DFT results

With r2SCAN+rVV10, we obtain for Pd(001) on HfO2(100) (polar orthorhombic hafnia structure) an interfacial distance of 1.65 Å.
With r2SCAN+rVV10, we obtain for a RuAl(110) coating on Sr-terminated SrHfO3(101) (orthorhombic perovskite structure) an interfacial distance of 2.24 Å.
With r2SCAN+rVV10, we obtain for an Au(001) coating on CaF2(111) (fluorite structure) an interfacial distance of 2.65 Å.
With r2SCAN+rVV10, we obtain for an Ag(111) coating on TaN(001) (rock salt structure) an interfacial distance of 2.64 Å.
With r2SCAN+rVV10, we obtain for a RuAl(110) coating on MgO(110) (rock salt structure) an interfacial distance of 2.21 Å.
Calculations on a Cr(110) coating on Sr2TiO4(001) (K2NiF4 structure) with r2SCAN+rVV10 yield an interfacial distance of 2.35 Å.
Calculations on a Cr(110) coating on HfO2(111) (baddeleyite structure) with r2SCAN+rVV10 yield an interfacial distance of 1.54 Å.
Calculations on a Pd(111) coating on Al2O3(100) (β-gallia structure) with r2SCAN+rVV10 yield an interfacial distance of 2.49 Å.